DFT results

When TiVSb4 in P4/mcc is calculated with DFT-r2SCAN, the D_calc is 7.56 g/cm³, the energy above the convex hull of competing phases is 51 meV/atom, the atomization energy per atom is 3.49 eV per atom and the electronic DOS g(EF) is 0.44 per eV per atom.
We ran r2SCAN+rVV10 on GdBi7MnGe7Te20 in Cm and found that its D_calc is 7.00 g/cm³, its energy above the convex hull of competing phases is 43 meV/atom and its atomization energy per atom is 3.16 eV per atom.
We ran r2SCAN+rVV10 on Al3IrS6 in Cc and found that its D_calc is 4.29 g/cm³, its energy above the convex hull of competing phases is 87 meV/atom and its atomization energy per atom is 4.72 eV per atom.
When Rh6InAl4Sn in Amm2 is calculated with DFT-r2SCAN, the D_calc is 9.00 g/cm³, the energy above the convex hull of competing phases is 48 meV/atom, the atomization energy per atom is 5.29 eV per atom and the electronic DOS g(EF) is 0.22 per eV per atom.
When Ra5Hg3Sb in Cmmm is calculated with r2SCAN+D4, the D_calc is 8.06 g/cm³, the energy above the convex hull of competing phases is 54 meV/atom and the electronic DOS g(EF) is 0.59 per eV per atom.
When BiCdO2Cl in P2_1/m is calculated with r2SCAN+rVV10, the D_calc is 6.97 g/cm³ and the atomization energy per atom is 3.61 eV per atom.
We ran DFT-r2SCAN on MoReSi3 in I4mm and found that its D_calc is 9.19 g/cm³, its energy above the convex hull of competing phases is 149 meV/atom, its atomization energy per atom is 5.72 eV per atom and its electronic DOS g(EF) is 0.40 per eV per atom.
We ran DFT-r2SCAN on SnGeSi8 in Cm and found that its D_calc is 3.20 g/cm³, its energy above the convex hull of competing phases is 50 meV/atom and its atomization energy per atom is 4.40 eV per atom.
When Mg4Si7O18 in Cccm is calculated with DFT-r2SCAN, the D_calc is 2.52 g/cm³, the energy above the convex hull of competing phases is 78 meV/atom and the atomization energy per atom is 6.10 eV per atom.
When Co3Pt7Ga2 in P-3m1 is calculated with DFT-r2SCAN, the D_calc is 16.27 g/cm³, the energy above the convex hull of competing phases is 135 meV/atom, the atomization energy per atom is 5.17 eV per atom and the electronic DOS g(EF) is 0.63 per eV per atom.
We ran DFT-r2SCAN on Y4Pt7Ga6 in Im-3m and found that its D_calc is 11.37 g/cm³, its atomization energy per atom is 5.13 eV per atom and its electronic DOS g(EF) is 0.616 per eV per atom.
When Ni2ZrSb in Pmma is calculated with DFT-r2SCAN, the D_calc is 8.39 g/cm³, the energy above the convex hull of competing phases is 210 meV/atom, the atomization energy per atom is 4.79 eV per atom and the electronic DOS g(EF) is 0.77 per eV per atom.
We ran DFT-r2SCAN on Co2NiBe3 in P-3m1 and found that its D_calc is 6.61 g/cm³, its energy above the convex hull of competing phases is -2 meV/atom, its atomization energy per atom is 4.55 eV per atom and its electronic DOS g(EF) is 0.40 per eV per atom.
When In23TcAs7Te24Se in Cm is calculated with r2SCAN+rVV10, the D_calc is 5.67 g/cm³, the energy above the convex hull of competing phases is 59 meV/atom, the atomization energy per atom is 3.07 eV per atom and the electronic DOS g(EF) is 0.00 per eV per atom.
We ran DFT-r2SCAN on Be2GaPN4 in Pc and found that its D_calc is 4.21 g/cm³, its energy above the convex hull of competing phases is 17 meV/atom and its atomization energy per atom is 5.16 eV per atom.
We ran DFT-r2SCAN on Li7Ta11N16 in P2/m and found that its D_calc is 11.28 g/cm³, its energy above the convex hull of competing phases is 37 meV/atom, its atomization energy per atom is 6.42 eV per atom and its electronic DOS g(EF) is 0.17 per eV per atom.
When InGaO3 in Pna2_1 is calculated with DFT-r2SCAN, the D_calc is 6.49 g/cm³, the energy above the convex hull of competing phases is 38 meV/atom and the atomization energy per atom is 4.68 eV per atom.
We ran DFT-r2SCAN on GaBAs2 in I-42d and found that its D_calc is 5.40 g/cm³, its energy above the convex hull of competing phases is 114 meV/atom and its atomization energy per atom is 3.87 eV per atom.
We ran DFT-r2SCAN on Fe26Pt3 in I4/mmm and found that its D_calc is 9.59 g/cm³, its energy above the convex hull of competing phases is 76 meV/atom, its atomization energy per atom is 4.80 eV per atom and its electronic DOS g(EF) is 0.72 per eV per atom.
When Na2Y2Hg3 in I4/mmm is calculated with r2SCAN+rVV10, the D_calc is 7.51 g/cm³, the energy above the convex hull of competing phases is 28 meV/atom, the atomization energy per atom is 2.28 eV per atom and the electronic DOS g(EF) is 0.61 per eV per atom.
When Re16CuB24 in P-3m1 is calculated with DFT-r2SCAN, the D_calc is 13.57 g/cm³, the atomization energy per atom is 6.90 eV per atom and the electronic DOS g(EF) is 0.273 per eV per atom.
When ZnSnP2 in P-3m1 is calculated with r2SCAN+rVV10, the D_calc is 4.58 g/cm³, the energy above the convex hull of competing phases is 108 meV/atom, the atomization energy per atom is 3.22 eV per atom and the electronic DOS g(EF) is 0.17 per eV per atom. As measured, ZnSnP2 (chalcopyrite, I-42d) has a density of 4.53 g/cm³ (from lattice constants).
When Ba2Pd in P-3m1 is calculated with r2SCAN+rVV10, the D_calc is 4.68 g/cm³, the atomization energy per atom is 3.38 eV per atom and the electronic DOS g(EF) is 0.424 per eV per atom.
We ran r2SCAN+rVV10 on TlPa3O8 in R-3m and found that its D_calc is 9.58 g/cm³, its energy above the convex hull of competing phases is -6 meV/atom and its atomization energy per atom is 7.32 eV per atom.